First-principles data

formula  case  theory  remark  result
rutile SnO2(110) with 4.7 nm⁻² terminal OH and 4.7 nm⁻² bridging OH  reaction Mo(CO)6 → Mo(CO)5* + CO, cell footprint 1.29 nm²  r2SCAN+rVV10  sensitive to the slab's thickness  length of the new Mo-O bond in the product 2.31 Å
hydroxylated hexagonal La2O3(0001), with 10.0 OH per nm²  reaction MoO2Cl2 → MoO2Cl* + Cl*, 1.20 nm² cell  r2SCAN+rVV10  other bonds change too; the product is barely a minimum; the slab has a lower form; the surface has many forms, and lower ones may exist  length of the new Mo-O bond in the product 1.86 Å; length of the new Cl-La bond in the product 2.99 Å
a-InGaZnO4 with an OH site density of 6.9 sites/nm²  reaction O-H* + MoF6 → O-MoF5* + HF (with that O pulled off the surface in the product's settled form), cell footprint 1.16 nm²  r2SCAN+rVV10  one patch of a glass that a learned potential made; other bonds change too; the slab has a lower form  length of the new Mo-O bond in the product 1.73 Å
wurtzite CoO(0001) with 5.7 bridging OH per nm² (a model of cobalt's native oxide)  reaction Mo(NtBu)2(NMe2)2 → Mo(NtBu)2(NMe2)* + NMe2* (Mo(NtBu)2(NMe2)2 = bis(tert-butylimido)bis(dimethylamido)molybdenum), 1.40 nm² cell  r2SCAN+rVV10  -  length of the new Mo-O bond in the product 2.19 Å; length of the new N-Co bond in the product 1.99 Å
GaN(0001) with θ(OH) = 0.75 and θ(H2O) = 0.25 per top-layer Ga atom  reaction O-H* + MoCl5 → O-MoCl4* + HCl, cell footprint 1.05 nm²  r2SCAN+rVV10  other bonds change too; the polar slab has an unscreened field; the slab has a lower form  length of the new Mo-O bond in the product 1.74 Å
aminated monoclinic HfO2(001), with 3.8 bridging NH2 and 3.8 bridging OH per nm²  reaction Mo(CO)6 → Mo(CO)5* + CO, 1.06 nm² cell  r2SCAN+rVV10  the slab has a lower form  length of the new Mo-O bond in the product 2.39 Å